Na3Ba3PBi2 (P31m), neutral Bi vacancy, 27-atom cell / r²SCAN+rVV10 (remark: doubtful: the moment doesn't fit the electron count, so bands are partly filled on this k-mesh) / computed largest spacing between adjacent energy levels near the Fermi level 0.366 eV / computed electronic gap between occupied and empty levels 0.000 eV
Zr3HfSi8 (Cm) / r2SCAN meta-GGA / calculated density 5.639 g/cm³ / nearest-neighbor distance averaged over all atoms 2.564 Å / cell parameter a 7.361 Å / lattice parameter b 7.323 Å / cell parameter along the c axis 7.621 Å / conventional unit cell angle β 104.0 deg
Si5CGe4 (Cm) / PET-MAD-S 1.6 (machine-learned potential) (remark: without LO-TO splitting) / top zone-centre optical mode 613 cm-1
AlCu2Ni (I4/mmm) / vdW-DF2 / DOS within ~0.2 eV of EF 0.410 states/eV per atom / mean Fermi velocity ⟨vF⟩ 7.363 10⁵ m/s
Nb2TiZrN4 (P3m1) / HSE06 hybrid DFT (remark: doubtful: it includes the strain energy of another functional's geometry) / formation energy per atom -1.48 eV per atom
Al2Sc3YN6 (P2/m), neutral aluminum vacancy defect (VAl), 24 atoms/cell / HSE06 hybrid DFT / computed largest spacing between adjacent energy levels near the Fermi level 0.385 eV / computed electronic gap between occupied and empty levels 0.000 eV / net spin magnetisation per cell 2.998 μ_B / max. atomic spin moment ms 0.451 μ_B
Zr5Ru6Al (Immm), neutral Zr vacancy (site 1 of 3), 24-atom cell, from the pure elements / MS0 (remark: doubtful: it includes the strain energy of another functional's geometry) / E_f 5.36 eV
SbAsSe4 (Cm) / r2SCAN meta-GGA / computed band gap 0.80 eV